* Ti3SbTe6 [R-3]: r2SCAN+rVV10 (remark: doubtful: it includes the strain energy of another functional's geometry) formation energy per atom -0.59 eV per atom
* Sr-Ag-Al compound SrAgAl [P-62m]: PET-MAD-S 1.6 (machine-learned potential) formation energy per atom -0.28 eV per atom
* Ti-W-Al compound Ti2WAl3 [Cmmm]: mBEEF formation energy per atom -0.31 eV per atom
* potassium copper gold chloride K2CuAuCl6 [I4/mmm]: PBEsol formation energy per atom -1.09 eV per atom
* Rh2SrSiGe [Cm]: PET-MAD-S 1.6 (machine-learned potential) formation energy per atom -0.93 eV per atom
* Fe2TeS6 [P42/mnm]: r²SCAN formation energy per atom -0.06 eV per atom
* Rb4In4Po3Te [Cm]: r²SCAN formation energy per atom -0.75 eV per atom
* hafnium zirconium sulfide HfZr3S8 [P-4m2]: PBEsol formation energy per atom -1.39 eV per atom
* ZrSeTe [P1]: rev-vdW-DF2 formation energy per atom -1.12 eV per atom
* barium lead telluride BaPb2Te3 [P-3m1]: HSE06 formation energy per atom -0.97 eV per atom
* Sr-Sc-Ir-Ga compound SrScIr2Ga2 [P-3m1]: r2SCAN+rVV10 formation energy per atom -0.76 eV per atom
* barium cadmium fluoride Ba2CdF6 [I4/mmm]: PET-MAD-S 1.6 (machine-learned potential) formation energy per atom -3.58 eV per atom